Calculated properties

At the isotropic Eliashberg theory in PBEsol, with spin-orbit coupling level, AuPbBi (F-43m, No. 216) shows a superconducting critical temperature Tc (isotropic Migdal–Eliashberg, SOC included) of 1.1 K.
At the isotropic Eliashberg theory in PBEsol, with spin-orbit coupling level, InPb₃ (Pm-3m, No. 221) shows a superconducting critical temperature Tc (isotropic Migdal–Eliashberg, SOC included) of 7.7 K.